Compound & Space group & Case & Method & Remark & Nearest-neighbour distance dNN of La (neighbour: Te), charge 0 [Å] & off-center distance of the La dopant, charge state 0 [Å] & Nearest-neighbour distance dNN of La (neighbour: Te), charge -1 [Å] & off-center distance of the La dopant, charge state -1 [Å] \\
\hline
Mg3CdTe4 & P-43m & La_Mg defect, atomically ordered alloy & r²SCAN+rVV10 & this charge state isn't settled & 3.20 & 0.04 & 3.12 & 0.25 \\